DFT results

Crystal, Space group, System, Functional, Result
aluminum antimonide, "Pmmn, No. 59", -1.6% (100) biaxial strain, GGA-PBE, largest Al–ligand distance in the first coordination shell 2.925 Å; relative change in the (100) interplanar spacing 1.429 %
Al3O4, "Imma, No. 74", at p = 3 GPa, GGA-PBE, largest Al–ligand distance in the first coordination shell 2.012 Å; volume strain ε_V -1.713 %
Ag2Cu2Al, "Immm, No. 71", +2.4% (100) biaxial strain, r2SCAN meta-GGA, largest Al–ligand distance in the first coordination shell 2.971 Å; relative change in the (100) interplanar spacing -2.306 %
Zn2GaAl3O8, "Cm, No. 8", +1.5% (001) biaxial strain, GGA-PBE, largest Al–ligand distance in the first coordination shell 2.066 Å; relative change in the (001) interplanar spacing -1.580 %
Al8Te2Se3S3, Cm, -2.25% biaxial strain in the (100) plane, r2SCAN+D3(BJ), largest Al–ligand distance in the first coordination shell 2.601 Å; relative change in the (100) interplanar spacing 1.379 %
YIn2Al2N5, "Cm, No. 8", uniaxial strain ε = +1% along [010], GGA-PBE, largest Al–ligand distance in the first coordination shell 1.995 Å; ⟨ε_⊥⟩ -0.289 %
GaAl3PSbAs2, Amm2, +3.6% biaxial strain in the (001) plane, GGA-PBE, largest Al–ligand distance in the first coordination shell 2.660 Å; relative change in the (001) interplanar spacing -3.460 %
Sc3Al2N5, "C2/m, No. 12", uniaxial strain ε = -0.75% along [100], GGA-PBEsol, largest Al–ligand distance in the first coordination shell 2.220 Å; ⟨ε_⊥⟩ 0.135 %
CdAl2Se2Te2, "C2, No. 5", -3% (001) biaxial strain, GGA-PBEsol, largest Al–ligand distance in the first coordination shell 2.622 Å; relative change in the (001) interplanar spacing 2.427 %
Al4GaP4Sb, Cm, -1.5% biaxial strain in the (001) plane, GGA-PBE, largest Al–ligand distance in the first coordination shell 2.641 Å; relative change in the (001) interplanar spacing 1.312 %
Ir2NiCuAl4, Cmmm, +2.4% uniaxial strain along [010], GGA-PBEsol, largest Al–ligand distance in the first coordination shell 3.116 Å; ⟨ε_⊥⟩ -0.874 %
YInAl2N4, "Pmmm, No. 47", at p = 5 GPa, GGA-PBEsol, largest Al–ligand distance in the first coordination shell 2.245 Å; volume strain ε_V -2.357 %
WMoCu3Al3, Pmm2, +1.6% uniaxial strain along [100], GGA-PBE, largest Al–ligand distance in the first coordination shell 2.864 Å; ⟨ε_⊥⟩ -0.639 %
GaAlS3, "Cc, No. 9", +0.75% (001) biaxial strain, r2SCAN meta-GGA, largest Al–ligand distance in the first coordination shell 2.305 Å; relative change in the (001) interplanar spacing -0.277 %
Ga5AlN3Sb3, "Pm, No. 6", +2% (010) biaxial strain, GGA-PBE, largest Al–ligand distance in the first coordination shell 1.975 Å
Cu3In2AlO6, C2/m, +3% biaxial strain in the (001) plane, GGA-PBEsol, largest Al–ligand distance in the first coordination shell 2.049 Å; relative change in the (001) interplanar spacing -2.811 %
Ga4AlAs5, "Cm, No. 8", uniaxial strain ε = -1% along [010], GGA-PBE, largest Al–ligand distance in the first coordination shell 2.484 Å; ⟨ε_⊥⟩ 0.222 %
InAl3O6, "Cm, No. 8", -2.25% (100) biaxial strain, GGA-PBEsol, largest Al–ligand distance in the first coordination shell 2.032 Å; relative change in the (100) interplanar spacing 2.678 %
Ti2IrCo2Al, Amm2, +1.5% biaxial strain in the (100) plane, GGA-PBEsol, largest Al–ligand distance in the first coordination shell 2.795 Å; relative change in the (100) interplanar spacing -1.693 %
In4Ga3AlN8, "Pm, No. 6", -2% (001) biaxial strain, GGA-PBE, largest Al–ligand distance in the first coordination shell 1.939 Å; relative change in the (001) interplanar spacing 1.650 %
AlB4N5, "Cm, No. 8", at p = 4 GPa, rev-vdW-DF2, largest Al–ligand distance in the first coordination shell 1.836 Å; volume strain ε_V -6.729 %
CoNiAl2, P21, -2% uniaxial strain along [100], r2SCAN meta-GGA, largest Al–ligand distance in the first coordination shell 2.875 Å; ⟨ε_⊥⟩ 0.555 %
La2LuAl3O9, "Cmmm, No. 65", at p = 3 GPa, r2SCAN meta-GGA, largest Al–ligand distance in the first coordination shell 1.886 Å; volume strain ε_V -1.332 %
In4AlGaAs2Sb4, "Cm, No. 8", -0.5% (010) biaxial strain, GGA-PBEsol, largest Al–ligand distance in the first coordination shell 2.660 Å; relative change in the (010) interplanar spacing 0.344 %
Co2AlBi, "P21, No. 4", uniaxial strain ε = -1% along [010], GGA-PBE, largest Al–ligand distance in the first coordination shell 2.742 Å; ⟨ε_⊥⟩ 0.380 %
GaAl5P2Sb4, "Cm, No. 8", uniaxial strain ε = +4.5% along [010], GGA-PBEsol, largest Al–ligand distance in the first coordination shell 2.682 Å; ⟨ε_⊥⟩ -1.195 %
GaAl4As5, "Imm2, No. 44", uniaxial strain ε = +0.5% along [001], DFT-LDA, largest Al–ligand distance in the first coordination shell 2.446 Å; ⟨ε_⊥⟩ -0.166 %
In5AlP6, "Cm, No. 8", uniaxial strain ε = +1.5% along [001], r2SCAN meta-GGA, largest Al–ligand distance in the first coordination shell 2.431 Å; ⟨ε_⊥⟩ -0.511 %
Mn4Al11, P-1, +2.4% biaxial strain in the (100) plane, GGA-PBE, largest Al–ligand distance in the first coordination shell 3.021 Å; relative change in the (100) interplanar spacing -1.294 %
In2AlPAs2, Cm, +1.6% uniaxial strain along [010], DFT-LDA, largest Al–ligand distance in the first coordination shell 2.470 Å; ⟨ε_⊥⟩ -0.454 %
MgGaAlO4, "Imma, No. 74", +1.5% (001) biaxial strain, GGA-PBEsol, largest Al–ligand distance in the first coordination shell 1.956 Å; relative change in the (001) interplanar spacing -1.774 %
Ga5AlN6, "Cm, No. 8", -2.4% (001) biaxial strain, GGA-PBEsol, largest Al–ligand distance in the first coordination shell 1.886 Å; relative change in the (001) interplanar spacing 1.806 %